DFT results

## Ti2CN (I41/amd), Sn substituting for Ti, ordered phase of the alloy
optB86b-vdW on r2SCAN geometries results
remark: not checked against measurements
Sn impurity formation energy, referenced to bulk Sn and bulk Ti: 6.53 eV

## amorphous TiB2 with one added B atom, relaxed from the largest voids, site-averaged
PBEsol on r2SCAN geometries results
remark: not checked against measurements; a learned potential made the glass; the glass settled further at some sites
incorporation energy with respect to bulk B: -0.47 eV

## an extra Rh atom in amorphous SiO2 with one OH group to six Si, charge 0, mean over cells' lowest sites
DD-PBE0 on r2SCAN geometries results
remark: not checked against measurements; the glass is a bond-switching model
solution energy relative to a free rhodium atom: -1.16 eV

## an extra Co atom in amorphous GeO2, charge +1, Fermi level at mid-gap, mean over cells' lowest sites
HSE06 on r2SCAN geometries results
remark: not checked against measurements; a learned potential made the glass
solution energy relative to a free cobalt atom: -3.54 eV

## rhodium monosilicide (RhSi) (Pnma), Sc substituting for Si, element-rich limits at μi = μi(pure element) or where a vacancy formation energy reaches zero, other compounds neglected
RPBE on r2SCAN geometries results
remark: not checked against measurements
heat of solution of bulk scandium at the Rh-rich limit: -0.70 eV
heat of solution of bulk scandium at the Si-rich limit: 0.88 eV

## molybdenum monocarbide (MoC) (P-6m2), Au substituting for Mo
PBEsol on r2SCAN geometries results
remark: not checked against measurements
Au impurity formation energy, referenced to bulk Au and bulk Mo: 4.81 eV

## zirconium disilicide (ZrSi2) (Cmcm), Li substituting for Si, lowest-energy inequivalent site
PBEsol on r2SCAN geometries results
remark: not checked against measurements
Li impurity formation energy, referenced to bulk Li and bulk Si: 0.51 eV

## amorphous Si3N4 with one added Hf atom, q = +3, EF = Eg/2 above the VBM, average of the lowest-energy sites of all cells
DD-PBE0 on r2SCAN geometries results
remark: not checked against measurements; a learned potential made the glass; the guest binds to a flaw of the glass in some cells; charge or spin leaves the guest in some cells
solution energy relative to a free hafnium atom: -4.82 eV

## purple gold (AuAl2) (Fm-3m), Na substituting for Au, element-rich limits at μi = μi(pure element) or where a vacancy formation energy reaches zero, other compounds neglected
DFT-r2SCAN results
remark: not checked against measurements
heat of solution of bulk sodium at the Au-rich limit: 4.50 eV
heat of solution of bulk sodium at the Al-rich limit: 3.05 eV

## titanium silicocarbide (Ti3SiC2) (P63/mmc), In substituting for Si
RPBE on r2SCAN geometries results
remark: not checked against measurements
In impurity formation energy, referenced to bulk In and bulk Si: 0.99 eV

## titanium disilicide (TiSi2) (Cmcm), Hf substituting for Ti, element-rich limits at μi = μi(pure element) or where a vacancy formation energy reaches zero, other compounds neglected
RPBE on r2SCAN geometries results
remark: not checked against measurements
heat of solution of bulk hafnium at the Ti-rich limit: 0.01 eV
heat of solution of bulk hafnium at the Si-rich limit: -1.37 eV

## NbSi2 (P6222), interstitial O, most stable site, O next to 2 Si, O taken from O2 gas
RPBE on rescaled r2SCAN geometries results
remark: not checked against measurements
energy of solution ΔE_sol (ZPE not included): 0.14 eV
energy of solution corrected for zero-point vibrations using r2SCAN frequencies: 0.18 eV

## trimolybdenum silicide (Mo3Si) (Pm-3n), Co substituting for Mo, element-rich limits at μi = μi(pure element) or where a vacancy formation energy reaches zero, other compounds neglected
optB86b-vdW on r2SCAN geometries results
remark: not checked against measurements
heat of solution of bulk cobalt at the Mo-rich limit: 1.08 eV
heat of solution of bulk cobalt at the Si-rich limit: 0.68 eV

## ZrC (Fm-3m), Ir on C's site, rich limits set by the pure elements or spontaneous vacancies, ignoring other compounds
RPBE on r2SCAN geometries results
remark: not checked against measurements
heat of solution of bulk iridium at the Zr-rich limit: 3.91 eV
heat of solution of bulk iridium at the C-rich limit: 4.79 eV

## molybdenum monophosphide (MoP) (P-6m2), chlorine trapped by the phosphorus vacancy, Cl coordination: 6 Mo + 2 P, incl. E_f of the P vacancy, μ_Cl from Cl2(g), μ_P from elemental P
DFT-r2SCAN results
remark: not checked against measurements
energy of solution ΔE_sol (ZPE not included): 3.04 eV
E_sol (with ZPE): 3.07 eV

## tantalum mononitride (TaN) (P-62m), Pt substituting for Ta, lowest-energy inequivalent site, rich limits bounded by the elemental phases or spontaneous vacancy formation, competing compounds not considered
DFT-r2SCAN results
remark: not checked against measurements; may not be converged with the cell's size
heat of solution of bulk platinum at the Ta-rich limit: 4.27 eV
heat of solution of bulk platinum at the N-rich limit: 1.57 eV